Calculated properties

r²SCAN+U shifted to the HSE06 gap run on ScTi2VO6 in P1 finished: refractive index n (λ → ∞) = 2.50, electronic dielectric constant = 6.25, n(589 nm) = 3.22, static electronic birefringence = 0.111, optical anisotropy Δn (589 nm) = 0.259, photon energy hν at the 1 per micron onset of direct absorption = 1.85 eV
r²SCAN shifted to the HSE06 gap run on ZrSc₂MnS₆ in R3, rhombohedral finished: refractive index n (λ → ∞) = 2.76, electronic dielectric constant = 7.63, n(589 nm) = 3.17, static electronic birefringence = 0.031, optical anisotropy Δn (589 nm) = 0.095, photon energy hν at the 1 per micron onset of direct absorption = 2.40 eV
r²SCAN+rVV10 shifted to the HSE06 gap run on MnN₄H₈Cl₂ in C2/m, monoclinic finished: refractive index n (λ → ∞) = 1.68, electronic dielectric constant = 2.81, n(589 nm) = 1.69, static electronic birefringence = 0.089, optical anisotropy Δn (589 nm) = 0.095, Abbe number (ν_d) = 58
r²SCAN shifted to the HSE06 gap run on RbSbO(OH)4 in P-1 finished: refractive index n (λ → ∞) = 1.61, electronic dielectric constant = 2.60, n(589 nm) = 1.63, static electronic birefringence = 0.024, optical anisotropy Δn (589 nm) = 0.025, Abbe number (ν_d) = 58
r²SCAN+rVV10 shifted to the HSE06 gap run on C24H16CuF6O4 in P-1 finished: refractive index n (λ → ∞) = 1.78, electronic dielectric constant = 3.18, n(589 nm) = 1.85, static electronic birefringence = 0.477, optical anisotropy Δn (589 nm) = 0.589, Abbe number (ν_d) = 13
r²SCAN shifted to the HSE06 gap run on CuYOS in Pmmn, orthorhombic finished: refractive index n (λ → ∞) = 2.33, electronic dielectric constant = 5.42, n(589 nm) = 2.46, static electronic birefringence = 0.068, optical anisotropy Δn (589 nm) = 0.057, photon energy hν at the 1 per micron onset of direct absorption = 2.60 eV
r²SCAN shifted to the HSE06 gap run on La6CoSn2S14 in P3 finished: refractive index n (λ → ∞) = 2.39, electronic dielectric constant = 5.69, n(589 nm) = 2.48, static electronic birefringence = 0.010, optical anisotropy Δn (589 nm) = 0.008, Abbe number (ν_d) = 20
r²SCAN+rVV10 shifted to the HSE06 gap run on ordered TlI₀.₄Cl₀.₆ in C2/m, monoclinic finished: refractive index n (λ → ∞) = 2.22, electronic dielectric constant = 4.95, n(589 nm) = 2.36, static electronic birefringence = 0.028, optical anisotropy Δn (589 nm) = 0.035, photon energy hν at the 1 per micron onset of direct absorption = 2.83 eV
r²SCAN shifted to the HSE06 gap run on KNd(SO4)2·H2O in P21/c finished: refractive index n (λ → ∞) = 1.60, electronic dielectric constant = 2.57, n(589 nm) = 1.61, static electronic birefringence = 0.038, optical anisotropy Δn (589 nm) = 0.040, Abbe number (ν_d) = 73; vs measured: refractive index = 1.554 (single crystal, at 591 nm, least principal value, 298 K)
r²SCAN+U shifted to the HSE06 gap run on Fe₈SiO₁₂ in P2₁/m, monoclinic finished: refractive index n (λ → ∞) = 2.32, electronic dielectric constant = 5.39, n(589 nm) = 2.24, static electronic birefringence = 0.429, optical anisotropy Δn (589 nm) = 1.402, photon energy hν at the 1 per micron onset of direct absorption = 1.46 eV
r²SCAN+rVV10 shifted to the HSE06 gap run on Pb₂Cs₃Cl₄F₃ in Imm2, orthorhombic finished: refractive index n (λ → ∞) = 1.75, electronic dielectric constant = 3.05, n(589 nm) = 1.79, static electronic birefringence = 0.146, optical anisotropy Δn (589 nm) = 0.179, Abbe number (ν_d) = 23
r²SCAN+rVV10 shifted to the HSE06 gap run on PdGeS₃ in Cmc2₁, orthorhombic finished: refractive index n (λ → ∞) = 2.81, electronic dielectric constant = 7.90, n(589 nm) = 3.48, static electronic birefringence = 0.368, optical anisotropy Δn (589 nm) = 0.704, photon energy hν at the 1 per micron onset of direct absorption = 2.15 eV
r²SCAN shifted to the HSE06 gap run on BeSiO₃ in Ibam, orthorhombic finished: refractive index n (λ → ∞) = 1.56, electronic dielectric constant = 2.44, n(589 nm) = 1.57, static electronic birefringence = 0.014, optical anisotropy Δn (589 nm) = 0.014, Abbe number (ν_d) = 94
r²SCAN+rVV10 shifted to the HSE06 gap run on C₇H₁₁Cl₄N₂Sb in C2/c, monoclinic finished: refractive index n (λ → ∞) = 1.88, electronic dielectric constant = 3.54, n(589 nm) = 1.94, static electronic birefringence = 0.175, optical anisotropy Δn (589 nm) = 0.206, Abbe number (ν_d) = 19
r²SCAN+U+rVV10 shifted to the HSE06 gap run on Mn₅O₉F in P1, triclinic finished: refractive index n (λ → ∞) = 2.41, electronic dielectric constant = 5.79, n(589 nm) = 2.61, static electronic birefringence = 0.515, optical anisotropy Δn (589 nm) = 0.688, photon energy hν at the 1 per micron onset of direct absorption = 2.31 eV
r²SCAN+rVV10 shifted to the HSE06 gap run on ReTlLi₂Cl₈ in P-1, triclinic finished: refractive index n (λ → ∞) = 2.32, electronic dielectric constant = 5.37, static electronic birefringence = 0.838, optical anisotropy Δn (589 nm) = 0.144, photon energy hν at the 1 per micron onset of direct absorption = 1.41 eV, calculated energy difference ΔE (absorption onset minus band gap) = 0.64 eV
r²SCAN shifted to the HSE06 gap+SOC run on BiAgOSe in Pca2₁, orthorhombic finished: refractive index n (λ → ∞) = 3.32, electronic dielectric constant = 11.0, n(589 nm) = 4.25, static electronic birefringence = 0.142, optical anisotropy Δn (589 nm) = 0.167, photon energy hν at the 1 per micron onset of direct absorption = 1.57 eV
r²SCAN+rVV10 shifted to the HSE06 gap run on IrAlCl₆ in C2, monoclinic finished: refractive index n (λ → ∞) = 1.97, electronic dielectric constant = 3.90, n(589 nm) = 2.02, static electronic birefringence = 0.089, optical anisotropy Δn (589 nm) = 0.103, Abbe number (ν_d) = 28
r²SCAN+U+rVV10 shifted to the HSE06 gap run on K2MoBr4Cl2 in C2/m finished: refractive index n (λ → ∞) = 2.03, electronic dielectric constant = 4.14, n(589 nm) = 2.38, static electronic birefringence = 0.047, optical anisotropy Δn (589 nm) = 0.420, photon energy hν at the 1 per micron onset of direct absorption = 1.71 eV
r²SCAN+rVV10 shifted to the HSE06 gap run on ordered Rb₀.₅Na₀.₅PuBr₄ in P2/m, monoclinic finished: refractive index n (λ → ∞) = 1.72, electronic dielectric constant = 2.95, n(589 nm) = 1.74, static electronic birefringence = 0.076, optical anisotropy Δn (589 nm) = 0.083, Abbe number (ν_d) = 39
r²SCAN+rVV10 shifted to the HSE06 gap run on YSbSe₃ in R-3, rhombohedral finished: refractive index n (λ → ∞) = 3.26, electronic dielectric constant = 10.7, n(589 nm) = 4.24, static electronic birefringence = 0.004, optical anisotropy Δn (589 nm) = 0.025, photon energy hν at the 1 per micron onset of direct absorption = 1.92 eV
r²SCAN+rVV10 shifted to the HSE06 gap run on TcAgTlCl₆ in P-31c, trigonal finished: refractive index n (λ → ∞) = 2.08, electronic dielectric constant = 4.34, n(589 nm) = 2.31, static electronic birefringence = 0.050, optical anisotropy Δn (589 nm) = 0.107, photon energy hν at the 1 per micron onset of direct absorption = 2.36 eV
r²SCAN shifted to the HSE06 gap run on ULi₄K₂O₆ in P-3m1, trigonal finished: refractive index n (λ → ∞) = 1.76, electronic dielectric constant = 3.11, n(589 nm) = 1.79, static electronic birefringence = 0.008, optical anisotropy Δn (589 nm) = 0.010, Abbe number (ν_d) = 38
r²SCAN shifted to the HSE06 gap run on SnZn₂Tl₃F₉ in P-3m1, trigonal finished: refractive index n (λ → ∞) = 1.87, electronic dielectric constant = 3.49, n(589 nm) = 1.92, static electronic birefringence = 0.012, optical anisotropy Δn (589 nm) = 0.019, Abbe number (ν_d) = 23